rutile TiO2 with 1 Y for Ti and 1 interstitial H in 16 formula units, lowest arrangement found, stress-free, space group P1, the ideal rutile cell's axes a ≤ b, single domain at 0 K and fixed strain by PBEsol (remark: the same calculation in r2SCAN+rVV10 missed its lab check; the rutile cell can't hold a distortion that may lower it; the cell is polar, so this may be a frozen ferroelectric's response; undoped rutile TiO2 comes out much too soft) → minimum principal static relative permittivity 178, second-largest eigenvalue of the total (electronic + ionic) dielectric tensor 249, maximum static dielectric eigenvalue ε_max 319
gas-phase dissociative electron attachment e⁻ + CF3CH2CHF2 → CHF2CH2⁻ (as loosely held pieces) + CF3, parent molecule: 1,1,1,3,3-pentafluoropropane by ωB97M-V//ωB97X-D3(BJ) (remark: not checked against measurements) → Eth (thermochemical, 0 K) 2.42 eV
low-density amorphous InGaZnO4 (5.24 g/cm³), O atom (bonded to 2 Ga and 1 Zn; 2.47 Å from the defect) at interstitial H (charge +1; as a hydroxyl; nearest metals Ga at 2.3 Å, Zn at 2.6 Å, In at 2.6 Å, Zn at 3.1 Å and Zn at 3.4 Å) by r2SCAN (remark: not checked against measurements; a learned potential made the glass; without the cell's charged background, about 0.2 eV higher per unit of positive charge; with the core hole its sign may differ) → O 1s XPS binding energy shift (initial-state approximation) referenced to the mean of all O sites in the defect-free film 0.19 eV, initial-state ΔBE(O 1s) vs. the same atom without the defect 0.15 eV
gaseous Al(CH2SiMe3)Cl, name: chloro(trimethylsilylmethyl)aluminium by ωB97M-V//ωB97X-D3(BJ) (remark: not checked against measurements) → adiabatic electron affinity (EA_a) 1.73 eV
the gas-phase dissociative ionization e⁻ + CrO2(OH) → CrO(OH)⁺ + O + 2 e⁻ by CCSD(T)//ωB97X-D3(BJ) (remark: not checked against measurements; some of this molecule's thresholds have a large triples correction; spin-contaminated) → Eth (thermochemical, 0 K) 13.64 eV
V_O + 2 F near the a-HfO2/a-In2O3 interface, z = 1.0 Å into amorphous HfO2, with z = 0 at interface 1 by r2SCAN (remark: one site in one model; a lower structure may be missing; not checked against measurements) → Eb relative to 2 free F atoms (positive if bound), EF at the VBM of a-In2O3 6.75 eV, EB (positive = exothermic binding) from 2 atomic F, midgap EF in a-In2O3 7.88 eV, energy required to remove 2 F as free atoms, with EF at the CBM of amorphous In2O3 9.00 eV
CuAu-ordered AlGaAs2 [P-4m2], Ag_{Ga} defect, atomically ordered alloy by r2SCAN → Bader charge of the Ag atom in charge state 0 0.12 e, Bader charge of the Ag atom in charge state -1 0.09 e, Bader charge of the Ag atom in charge state -2 0.06 e
the gas-phase dissociative electron attachment e⁻ + CH2(SiH3)2 → CH2SiH3 + SiH3⁻, parent molecule: 1,3-disilapropane by CCSD(T)//ωB97X-D3(BJ) (remark: not checked against measurements) → Eth (thermochemical, 0 K) 2.33 eV
otherwise adsorbate-free AlN(10-10) surface, reaction NH3(g) + H* → NH2* + H2(g) (exchange with a surface group; the molecule's H atom bonds to the surface group's H atom, and the rest of the molecule stays on the surface) at a surface Al atom, 1.23 nm² surface cell by r²SCAN+rVV10 (remark: the saddle covers only a later part of the step; the saddle may be that of another motion) → d(H–H) at the TS (bond formed) 0.76 Å, transition-state interatomic distance of the N–H bond broken in the reaction 2.74 Å, transition-state interatomic distance of the Al–H bond broken in the reaction 3.78 Å, lower bound on ν_imag at the transition state 297 cm⁻¹
tin replacing ruthenium at a Σ5 (310)[001] symmetrical tilt boundary in CsCl-structured RuAl, 1.18 solutes per nm² of boundary by r²SCAN + Landauer transport (remark: this method missed its lab check on pure metals' clean boundaries; may not be converged) → solute-induced increase in specific grain boundary resistance 0 fΩ m², resistance–area product (RA) 2.40 fΩ m², R̄ 75.8 %, area-normalized Landauer conductance 0.3163 ×10¹⁵ S/m²
gaseous RuF3(OH)⁻, quartet, anion of: trifluoro(hydroxo)ruthenium by ωB97X-D3(BJ) → distance from the Ru centre to the nearest ligand F atom 1.892 Å, longest centre–ligand distance r_max(Ru–F) 1.916 Å, Ru–O distance 1.917 Å, min ∠F-Ru-F 91 degrees, largest fluorine–ruthenium–fluorine bond angle 178 degrees, smallest angle subtended at ruthenium by its fluorine and oxygen neighbours 87 degrees
Ir [Fm-3m], sulfur replacing iridium at the intrinsic stacking fault on the (111) plane by RPBE on r²SCAN geometries (remark: not checked against measurements; a lower structure may be missing) → segregation energy at the site closest to the fault plane (negative = bound) -0.332 eV
a-Si3N4 surface bearing 4.3 NH2 groups and 4.3 NH groups per nm², reaction Ru(PhEt)(Et-chd) → Ru(PhEt)* + Et-chd (Ru(PhEt)(Et-chd) = (1-ethyl-1,4-cyclohexadiene)(ethylbenzene)ruthenium), 1.16 nm² supercell by HSE06-D3(BJ)//r²SCAN+rVV10 (remark: r2SCAN+rVV10 missed its lab check on barriers; a lower path may exist; an approximate top, which may be no true saddle; crowded by its periodic images; its edge-sharing tetrahedra may be unusually reactive; one patch of a glass that a learned potential made; the slab has a lower form) → ETS − EIS, with the adsorbed state as initial state (IS) 1.97 eV
WBr2 adsorbed on the Si-terminated (112) surface of tetragonal WSi2 by optB88-vdW//rev-vdW-DF2 (remark: the same calculation in rev-vdW-DF2 missed its lab check) → energy of formation from W(s), HBr(g) and H2(g) -2.55 eV
ScAl7N8 [Cm], Ge on Al's site, an ordered alloy, on the 2a site with 4 N neighbours at a mean 1.91 Å, with the pure elements as reservoirs by r²SCAN with HSE06 band edges (remark: not checked against measurements) → defect formation energy E^f for a mid-gap Fermi level 2.87 eV, stable charge state q at midgap EF 1 e
isolated slab of 5 cation layers cleaved from bulk brookite TiO2 parallel to (111), pristine surface, indexed using lattice parameters 9.2, 5.4 and 5.1 Å by r²SCAN+rVV10 (remark: not checked against measurements) → surface energy γ (mean of both faces) 1.2 J/m^2, absolute difference in E_vac between the top and bottom surfaces 0.00 eV
MgO, S_{O} defect, lowest formation energy configuration for each q by DD-r²SCAN (remark: the supercell may bias an open shell's anisotropy; not checked against measurements) → biaxial strain coefficient of the defect formation energy ((001) plane, tensile positive), lowest value over all orientations, charge state +1, Fermi energy at the valence-band edge -253 meV/%, biaxial strain coefficient of the defect formation energy ((001) plane, tensile positive), highest value over all orientations, charge state +1, Fermi energy at the valence-band edge -248 meV/%, minimum ∂E_form/∂ε over orientations, uniaxial tension along [110] with lateral relaxation, charge state +1, Fermi level at Ev -170 meV/%, max. dE_f/dε over orientations (uniaxial stress ∥ [110], tensile ε > 0, q = +1, EF = E_VBM) -62 meV/%
gaseous Ta(NMe2)2, name: bis(dimethylamido)tantalum by r²SCAN-D4//ωB97X-D3(BJ) (remark: not checked against measurements; a ground state's spin is unsure) → AIE 5.45 eV
AlAs, La_{Al} defect by DD-RSH-CAM → nearest-neighbour distance dNN of La (neighbour: As), charge +1 2.82 Å, La displacement from the ideal lattice site, charge state +1 0.88 Å, nearest-neighbour distance dNN of La (neighbour: As), charge 0 2.78 Å, La displacement from the ideal lattice site, charge state 0 0.94 Å
Zn-Si co-doped wurtzite GaN with 8.33% Zn and 8.33% Si on the cation sites, (0001) film, εxx = εyy = 0%, single SQS cell (Ga40Zn4Si4N48) by r²SCAN+rVV10 (remark: not checked against measurements) → electromechanical coupling coefficient k_t² 1.4 %
electron-impact fragmentation of W(OH)3 gas into the positive ion W(OH)2⁺ and the negative ion OH⁻ by PBE0-D3(BJ)//ωB97X-D3(BJ) (remark: not checked against measurements; a ground state's spin is unsure) → Eth (thermochemical, 0 K) 9.65 eV
(111) slab in vacuum with 5 cation layers cleaved from bulk cubic HfO2 (space group P-43m), in-plane lattice relaxed, with areas as cut, bare, held to its symmetry by r²SCAN on r²SCAN+rVV10 geometries (remark: not checked against measurements; keeps its phase only while its symmetry is held) → surface energy γ (mean of both faces) 1.1 J/m^2, excess energy over the monoclinic bulk crystal (space group P21/c) 477.2 meV per cation, absolute difference in E_vac between the top and bottom surfaces 0.59 eV
TiSi2 [Cmcm], O bound to the Si vacancy, minimum-energy V_Si site, O neighbors: 1 Si + 2 Ti, incl. E_f(V_Si), μ_O from H2O consumed and H2 formed, μ_Si from elemental Si by PBEsol on rescaled r²SCAN geometries (remark: not checked against measurements) → energy of solution ΔE_sol (ZPE not included) 1.93 eV, energy of dissolution (r2SCAN ZPVE included) 1.70 eV
Rh(CH2CHCH2)(ads) → Rh(CH2CHCH)(ads) + H(ads) on Si-terminated RhSi(011) (MnP type, axes b < a < c) by RPBE//rev-vdW-DF2 (remark: the barrier may be too low, as DFT didn't follow the whole path) → barrier height from the adsorbed reactant to the transition state 1.39 eV
Ru(acac)3 adsorbed on the Ru(0001) surface, acac: acetylacetonate by rev-vdW-DF2 (remark: this method missed its lab check; an adsorbed state has a lower form, perhaps behind a barrier) → energy of adsorption (negative = exothermic) -3.15 eV, ΔEf [Ru(s), CH4(g), H2O(g), H2(g) reference] 13.91 eV
amorphous Ga-Zn oxide (Ga:Zn = 5:1), O atom (bonded to 1 Ga and 2 Zn at 1.80 to 1.97 Å), defect-free, quenched sample 1 by r2SCAN (remark: such values missed their lab check; a learned potential made the glass) → C_Q (e²qQ/h) of ¹⁷O 4.56 MHz, electric field gradient asymmetry parameter 0.88
short-circuited RhAl/PbTiO3/RhAl (001) heterostructure with Rh-terminated RhAl and with PbTiO3 in the tetragonal P4mm phase, 16 cation planes thick, ending in TiO2 below and PbO above, CsCl-type RhAl strained to fit the film, abrupt single-domain model, polarized toward the top interface, planes counted from the interface that the polarization points away from by r²SCAN+rVV10 (remark: not checked against measurements; the electrode is strained by up to 7.8%) → polar cation–anion off-centring along the film normal in cation layer 13 0.33 Å, polar cation–anion off-centring along the film normal in cation layer 14 0.45 Å, polar cation–anion off-centring along the film normal in cation layer 15 0.33 Å, polar cation–anion off-centring along the film normal in cation layer 16 0.44 Å
wurtzite GaN with Li on 8.33% of the cation sites and Nb on 8.33% of the cation sites, stress-free, one quasi-random Ga40Li4Nb4N48 cell, uniform polarization reversal through the layered hexagonal structure by LDA (remark: not checked against measurements) → barrier height for polarization switching 260.0 meV per formula unit, total energy change on polarization reversal with the dopant configuration frozen -6.8 meV per formula unit, Ps along c (ΔP/2) 125.2 μC/cm²
single aluminum atom on the (111) face of silver by r²SCAN+rVV10 → adatom–Ag bond length (shortest) at the lowest-barrier diffusion transition state 2.51 Å, height above the topmost atom of the clean surface at the saddle point of the lowest-barrier hop 1.90 Å, Bader charge at the saddle point of the lowest-barrier hop 0.76 e, Hirshfeld spin moment (absolute value) of the diffusing adatom at the top of the lowest hopping barrier 0.00 μB
Cu(111) with an adatom, reaction Cu* + 2 HCOOH(g) → Cu(HCOO)2(g) + H2(g) at the added Cu atom (originally bonded to 3 Cu), 1.37 nm² surface cell by RPBE//r²SCAN+rVV10 (remark: not checked against measurements) → overall reaction energy per atom removed 0.86 eV
Rh8Sr3B6 [Fmmm], crystal structure from r²SCAN, cell edges a, b, c in order of increasing length by LAK → ⟨vF⟩ 4.84 ×10⁵ m/s
gaseous ScFCl2, name: dichlorofluoroscandium by ωB97X-D3(BJ) → Sc–F distance 1.820 Å, Sc–Cl interatomic distance (central atom to ligand) 2.283 Å, θ_Cl-Sc-Cl 122 degrees, angle between the Sc–Cl and Sc–F bonds 119 degrees